With TASK, we obtain for an atomically thin sheet of monoclinic SnSe5 in C2/m (1-layer-thick film) an ionization potential of 6.0 eV.

Calculations on orthorhombic ZnHf2O5 in Cmcm with MACE-MPA-0 (machine-learned potential) yield an energy of formation of -3.1 eV per atom.

Calculations on an atomically thin sheet of ordered ZrS1.5Se0.5 with optPBE-vdW yield an ionization potential of 6.3 eV.

Calculations on Sb substituting for Nb (next to 3 C) in Nb4Al2CN in P-3m1 (25% Sb) with r²SCAN yield a lattice constant a of 3.119 Å, a lattice constant c of 14.90 Å, a mean distance from the doped site to its 3 nearest neighbours of 2.792 Å and a change in volume per atom of 10.29 %.

With TM, we obtain for monoclinic OsOBrCl in C2/c (remark: doubtful: it includes the strain energy of another functional's geometry) an energy of mixing from OsOCl2 and OsOBr2 in the Immm structure of 1.710 meV/atom.

Calculations on the (101) facet of tetragonal Sc3Pt2In in P4/mmm (12.6 Å slab) with GGA-PBEsol yield a work function of 3.8 eV.

With r²SCAN, we obtain for a Ge substitutional on Ti (Ge_Ti) in L12 TiRh3 (sublattice concentration 1/8) a density of states within about 0.4 eV of the Fermi level of 0.798 states/eV per atom.

With WC, we obtain for the (010) facet of orthorhombic Sc2InN3 in Pmmn (4.5 Å slab) (remark: doubtful: it includes the strain energy of another functional's geometry) a surface energy of 1.2 J/m².

Calculations on A15 V3Pd with rev-vdW-DF2 yield an energy of formation of -0.1 eV per atom.

Calculations on a Ge substitutional on In (Ge_In) (next to 3 As and 1 Sb) in trigonal In2Al6AsSb7 in P3m1 (sublattice concentration 1/6) with LDA (remark: doubtful) yield a net spin moment of the cell of 0.000 μB and a largest spin moment on one atom of 0.000 μB.

With GGA-PBEsol, we obtain for a N substitutional on O (N_O) (site 1 of 7) in monoclinic Al2Ti2GeO9 in C2/m (sublattice concentration 1/18) a net spin moment of the cell of 1 μB and a largest spin moment on one atom of 0.507 μB.

With r²SCAN, we obtain for a neutral missing Ga atom (V_Ga) in rhombohedral GaSb in R-3m (supercell of 28 atoms) a mean outward shift of the defect site's first shell of neighbours of -0.060 Å and a largest shift of a host atom of 0.597 Å.

Calculations on the (11-20) facet of trigonal Nb3VGa2C2 in P3m1 (6.1 Å slab) with MACE-MPA-0 (machine-learned potential) yield a surface energy of 2.2 J/m².

With GGA-PBEsol, we obtain for the (11-20) facet of trigonal MgYCuP2 in P3m1 (8.0 Å slab) an electron affinity of 3.2 eV.

Calculations on the (10-10) surface of C14 Laves phase ScTc2 in P63/mmc (13.5 Å film) with r2SCAN+SOC yield a work function of 3.7 eV.

With vdW-DF3-opt1, we obtain for a La substitutional on Sr (La_Sr) (site 2 of 2) in trigonal Sr3Cu4As4 in P-3m1 (sublattice concentration 1/9) a density of states within about 0.4 eV of the Fermi level of 0.360 states/eV per atom.

With GGA-PBEsol, we obtain for the (110) surface of HfZrCoNi in Amm2 (7.6 Å film) a work function of 4.1 eV.

Calculations on the (010) facet of monoclinic BiMnSe3 in P21/m (7.3 Å slab) with GGA-PBEsol yield a density of states within about 0.2 eV of the Fermi level of 0.425 states/eV per atom, a spin polarisation near the Fermi level of -50.30 % and a largest spin moment on one atom of 3.139 μB.

Calculations on orthorhombic Hf5ZrMnZn5 in Imm2 with HSE yield a calculated band gap of 0.0 eV.

With r2SCAN+SOC, we obtain for YRh2Sn in P63/mmc a density of states within about 0.4 eV of the Fermi level of 0.707 states/eV per atom.

With GGA-PBEsol, we obtain for monoclinic CsKCdPbO4 in P2/m a hole mass (harmonic mean over directions) of 1.095 m_e, a shear modulus (Hill average) of 31.40 GPa, a Young's modulus (Hill average) of 83.03 GPa, a highest zone-centre vibration of the computed cell of 449.1 cm⁻¹, an energy of mixing from K2CdPbO4 and Cs2CdPbO4 in the P2/m structure of 40.32 meV/atom and a Poisson's ratio (Hill average) of 0.322.

With PET-OMAD-S (machine-learned potential), we obtain for a neutral C interstitial (C_i) in tetragonal Mg12In3Bi in P4/mmm (32-atom cell, chemical potentials of the pure elements) a defect formation energy of 0.5 eV.

Calculations on a Ni substitutional on Mn (Ni_Mn) (next to 6 Mn and 8 V) in tetragonal V2Mn3Al in P4/mmm (sublattice concentration 1/12) with GGA-PBEsol yield a lattice constant a of 2.867 Å, a lattice constant c of 8.554 Å, a mean distance from the doped site to its 14 nearest neighbours of 2.651 Å and a change in volume per atom of -0.077 %.

Calculations on the (11-20) surface of Hf2Ta2CN3 in P-3m1 (6.1 Å film) with PET-OMat-S (machine-learned potential) yield a surface energy of 2.3 J/m².

Calculations on the (100) facet of orthorhombic Sn2SbSe4 in Fdd2 (10.4 Å slab) with r²SCAN yield a work function of 5.3 eV.

Calculations on the (110) facet of tetragonal La3ZnIn2 in P4/mmm (8.0 Å slab) with HSE yield a calculated band gap of 0.0 eV.

Calculations on an atomically thin sheet of orthorhombic TaWS4 in Pmmn (2 monolayers) with r2SCAN+D3(BJ) yield a work function of 6.0 eV.

With GGA-PBEsol, we obtain for a Li substitutional on Cu (Li_Cu) (4-fold site) in orthorhombic Ba2MgCu3Sb4 in C222 (sublattice concentration 1/9) a substitution energy of -1.2 eV.

Calculations on the (101) facet of tetragonal NbRh in P4/mmm (4.6 Å slab) with HSE (remark: doubtful: the cells may differ in a second way, such as a distortion that only some of them made, so their differences needn't come from the stated change) yield a density of states within about 0.2 eV of the Fermi level of 0.945 states/eV per atom.

Calculations on the (100) facet of monoclinic TlCuBiCl6 in C2 (13.8 Å slab) with GGA-PBEsol yield an ionization potential of 6.4 eV.

Calculations on the (100) facet of tetragonal Sn2HgS3 in I4/mmm (7.9 Å slab) with GGA-PBEsol yield an ionization potential of 4.7 eV.

Calculations on a Te substitutional on Se (Te_Se) in rhombohedral ordered ScSe0.2S0.8 in R-3m (sublattice concentration 1/4) with GGA-PBEsol yield a substitution energy of 1.3 eV.